HSE06 gives Hf2N2Po (space group Immm, #71) a net magnetic moment μ of 0.00 μB per atom. HSE06 gives Tm2GeO5 (space group P2_1/c, #14) (remark: 4f moments left out) a net magnetic moment μ of 0.00 μB per atom. HSE06 predicts that HgBaSe (space group P6_3/mmc, #194) has a theoretical bandgap energy of 0.70 eV. r²SCAN+rVV10 gives Mn2Cd13Hg16Li4Se32 (space group Cmm2, #35) a formation energy per atom of -0.52 eV atom⁻¹.